First-principles data

We ran HSE06-D3(BJ)//r2SCAN+rVV10 on the reaction [C2H3O2]* + HfCp(OMe)3 → OMe* + [C2H3O2]Hf(C5H5)(OMe)2 (HfCp(OMe)3 = (cyclopentadienyl)trimethoxohafnium) at a full inhibitor layer of acetic acid (bound by AcOH + NH2* → C2H3O2* + NH3; 4.3 per nm²) on amorphous Si3N4 with surface densities of 4.3 NH2 and 4.3 NH per nm² (surface cell area 1.16 nm²) (remark: not checked against measurements; its edge-sharing tetrahedra may be unusually reactive; one patch of a glass that a learned potential made; the slab has a lower form) and found that its reaction energy from the separated reactants to the separated products is -0.28 eV.